Simulation summary

According to DFT (r2SCAN), L12 TiIr3 [Pm-3m] has a shear modulus G of 184 GPa, an E of 463 GPa, a Poisson ratio (ν) of 0.26, a density of 18.2 g/cm3, a bulk modulus of 320 GPa and an AU of 0.74. At the DFT (r2SCAN) level, Ca2Co2Si2C [C2/m] shows a shear modulus G of 64.6 GPa, an E of 157 GPa, a Poisson ratio (ν) of 0.22, a density of 4.04 g/cm3, a bulk modulus of 91.6 GPa and an AU of 0.34.